{"formula": "La2ZnO4", "sg": "Cmce", "xc": "r²SCANh", "net moment [μB per atom]": 0.00}
{"formula": "defect chalcopyrite HgGa2Te4", "sg": "I-4", "xc": "AMSET without the carriers' screening of phonons (r²SCAN's bands fitted to HSE06's, with spin-orbit coupling)", "mobility of electrons at 300 K by AMSET [cm²/(V s)]": 311, "peak power factor with electrons at 300 K by AMSET [μW/(cm K²)]": 13.3, "Seebeck coefficient with 10¹⁹ electrons per cm³ at 300 K by AMSET [μV/K]": -190, "peak figure of merit with electrons at 300 K for an assumed lattice": 0.29, "mobility of electrons at 300 K by AMSET along the second-best axis [cm²/(V s)]": 342, "rate at which polar phonons scatter electrons in the pure crystal at 300 K [per ps]": 28.8}